DFT results

When TaRuRhGa in F-43m is calculated with r²SCAN (remark: without LO-TO splitting), the highest optical phonon frequency at Γ is 188 cm⁻¹.
When orthorhombic Al₃RhRu₃Ti in Amm2 is calculated with MACE-MPA-0 (machine-learned potential) (remark: without LO-TO splitting), the highest optical phonon frequency at Γ is 325 cm⁻¹.
We ran r²SCAN on orthorhombic Bi₂NbTa in Pmm2 (-1% biaxial strain in the (010) plane) (remark: without LO-TO splitting) and found that its highest optical phonon frequency at Γ is 210 cm⁻¹.
We ran SevenNet-l3i5 (machine-learned potential) on orthorhombic Al₂InIr₂NiTi₃ in Amm2 (remark: without LO-TO splitting) and found that its highest optical phonon frequency at Γ is 345 cm⁻¹.